ScCoGe (P-62m, No. 189) was studied in DFT (r2SCAN), where its bulk modulus equals 117 GPa.

Sr2ZnO2(SeO4) (P2_1/c, No. 14) was studied in DFT (r2SCAN), where its density equals 4.38 g/cm³, its energy above competing phases equals 38 meV/atom and its cohesive energy equals 4.47 eV/atom.

HgGeMoBr6 (P-1) was studied in r2SCAN+rVV10, where its magnetic moment equals 0.00 μB per atom.

Within DFT (r2SCAN), Ni2AlZr2N5 (Cm, No. 8) is found to have a magnetic moment of 0.00 μB per atom.

SnS3 (P2_1/m, No. 11) was studied in hybrid DFT (HSE06), where its calculated band gap equals 1.02 eV.

Within DFT (r2SCAN), BaMn4F12 (P4/mmm, No. 123) is found to have a magnetic moment of 1.06 μB per atom.

Within DFT (r2SCAN), GaBN2 (P2_1, No. 4) is found to have a density of 4.58 g/cm³, an energy above competing phases of 62 meV/atom and a cohesive energy of 5.61 eV/atom.

Within DFT (r2SCAN), Fe7Co10SnGe2 (I4/mmm, No. 139) is found to have a bulk modulus of 193 GPa.